DFT results

PtTe (space group R-3m) by DFT-r2SCAN → lowest intraband plasma frequency over all polarization directions 4.61 eV, maximum plasma frequency over all directions 6.40 eV, RMS Fermi velocity v_F,rms 8.32 10⁵ m/s, ρ × λ 12.2 10⁻¹⁶ Ω m², minimum ρλ over the transport axes 10.4 10⁻¹⁶ Ω m², highest ρλ among the transport axes 19.1 10⁻¹⁶ Ω m²
Al2Ti3S6Cl6 (space group P-31m) by an independent-particle absorption spectrum (r2SCAN+D4, shifted to HSE06's gap) (remark: by direct transitions alone, 0.38 eV above the indirect gap) → absorption onset (α = 1 μm⁻¹) 1.21 eV